DFT results

Crystal; Method; Remark; Common logarithm of the pseudo-unimolecular rate constant in s⁻¹ at 200 °C with the co-reactant at 100 Pa; Common logarithm of the pseudo-unimolecular rate constant in s⁻¹ at 300 °C with the co-reactant at 100 Pa; Common logarithm of the pseudo-unimolecular rate constant in s⁻¹ at 400 °C with the co-reactant at 100 Pa
gas-phase reaction Al(tBu)3 + NH3 → Al(tBu)2(NH2) + isobutane; transition-state theory on CCSD(T)//PBE0-D3(BJ); "not checked against measurements; the barrier from the reactants' complex may be much higher"; 0.8; 1.1; 1.3
gas-phase reaction Zr(NEtMe)4 + H2O → Zr(NEtMe)3(OH) + HNEtMe; transition-state theory on r2SCAN-D4//PBE0-D3(BJ); "not checked against measurements; the reactants first form a complex; the barrier from the reactants' complex may be much higher"; 5.2; 4.6; 4.2